Calculated properties

* surface obtained by adding 10.2 Cl atoms per nm² to pristine Si(100) with tilted dimers in p(2×2) order, one impact of a neutral 25 eV Ar atom, incident along the normal, aimed at a point 0.1 Å from the middle of the widest gap between the top atoms, on a line that passes 0.29 Å from Cl 1.1 Å below the top and 0.60 Å from Si 3.0 Å below the top, slab at 0 K, at the moment of the greatest force on the projectile: RPBE on r²SCAN geometries (remark: not checked against measurements; one trajectory, not a mean) potential energy relative to the slab at rest and the projectile at infinity 13.28 eV
* bare Pt(111), one impact of a neutral 4 eV Xe atom, incident at 45° from the normal, on a line that passes 1.53 Å from Pt at the top and 1.54 Å from Pt at the top, slab at 0 K, at the moment of the greatest force on the projectile: PBEsol on r²SCAN geometries (remark: not checked against measurements; one trajectory, not a mean) potential energy relative to the slab at rest and the projectile at infinity 1.12 eV
* W(100) without adsorbates, one impact of a neutral 15 eV He atom, incident along the normal, on a line that passes 1.63 Å from W at the top and 1.06 Å from W 1.5 Å below the top, slab at 0 K, at the moment of the greatest force on the projectile: r2SCAN (remark: not checked against measurements; one trajectory, not a mean) potential energy relative to the slab at rest and the projectile at infinity 13.02 eV